Task: estimate the r²SCAN result for N_O in amorphous In-Ga-Zn-O (In:Ga:Zn = 1:3:2) (on the oxygen site formerly bound to gallium at 1.79 Å, zinc at 1.94 and 2.10 Å and indium at 2.41 Å) (remark: a learned potential made the glass; not checked against measurements, and a related check on crystals missed; a single hole may be bound too weakly; one site in one model; includes a lasting rearrangement of the glass).
Answer: (0/+) thermodynamic transition level below the conduction band edge 0.75 eV and (0/+) thermodynamic transition level above the valence band edge 0.88 eV

Task: estimate the dielectric-dependent range-separated hybrid r²SCAN result for freestanding monolayer h-BN with Na substituted at the B site (remark: the conduction band edge is a weakly bound state; such values missed their lab check).
Answer: (0/+) thermodynamic transition level below the conduction band edge 6.43 eV, (-/0) thermodynamic transition level below the conduction band edge 3.13 eV and (2-/-) thermodynamic transition level below the conduction band edge 0.96 eV

Task: estimate the HSE06 (relaxed in HSE06) result for Cl_O in amorphous In-Ga-Zn-O (In:Ga:Zn = 1:3:6) (where the host O had one 1.82 Å bond to Ga and two bonds to Zn of 1.87 and 1.94 Å) (remark: a learned potential made the glass; not checked against measurements; one site in one model; the ion has left its site, so it's more like an interstitial near a neutral vacancy).
Answer: (-/+) thermodynamic transition level below the conduction band edge 0.05 eV

Q: What does HSE06 give for missing oxygen atom in amorphous Ga-Zn oxide with an Ga-to-Zn atomic ratio of 1:1 (averaged over 5 sites whose O site has 1 Ga and 3 Zn neighbours) (remark: a learned potential made the glass; not checked against measurements; the RPA puts such levels lower in energy)?
A: The thermodynamic +2/0 transition level measured down from the CBM, both charges on a single site is 0.66 eV.

Task: estimate the HSE06 result for interstitial O in amorphous Ga-Zn oxide (Ga:Zn = 5:1) (at a site where it rests at charge 0 as a peroxide ion, with O bonded to Ga at 1.90 Å, and O bonded to Ga at 1.92 Å, Ga at 2.01 Å) (remark: a learned potential made the glass; not checked against measurements, and a related check on crystals missed; a single hole may be bound too weakly; one site in one model).
Answer: (-/0) thermodynamic transition level below the conduction band edge 1.22 eV, (2-/-) thermodynamic transition level below the conduction band edge 2.00 eV, (-/0) thermodynamic transition level above the valence band edge 2.13 eV and (2-/-) thermodynamic transition level above the valence band edge 1.35 eV

Task: estimate the HSE06 (relaxed in HSE06) result for (O2)_i in amorphous In–Ga–Zn–O (In:Ga:Zn = 3:1:2) (at the edge of a void, settling at charge 0 as a triplet O2 molecule attached by a 2.59 Å O–In bond, the remaining O having zero metal coordination) (remark: a learned potential made the glass; not checked against measurements, and a related check on crystals missed; one site in one model).
Answer: (2-/0) thermodynamic transition level below the conduction band edge 0.32 eV, (-/0) thermodynamic transition level below the conduction band edge 0.46 eV and (2-/-) thermodynamic transition level below the conduction band edge 0.18 eV

Q: What does HSE06 give for substitutional N at the O site in amorphous In2O3 (mean over 4 sites with 3 In around the replaced O) (remark: a learned potential made the glass; not checked against measurements, and a related check on crystals missed; a single hole may be bound too weakly)?
A: The (-/0) thermodynamic transition level below the conduction band edge is -0.04 eV and the (-/0) thermodynamic transition level above the valence band edge is 2.09 eV.

Task: estimate the HSE06 (relaxed in HSE06) result for F_O in amorphous In-Ga-Zn-O (In:Ga:Zn = 2:1:1) (O site, original bond lengths 1.79 Å (Ga), 1.93 Å (Zn), 2.08 Å (In)) (remark: a learned potential made the glass; not checked against measurements; one site in one model).
Answer: (-/+) thermodynamic transition level below the conduction band edge -1.26 eV